First-principles data

[r²SCAN] Sc2Co3Ge5 [Cmc21]: net spin moment = 0.00 μ_B/atom
[r²SCAN] tetragonal AsTi2 [I4/mmm]: net spin moment = 0.00 μ_B/atom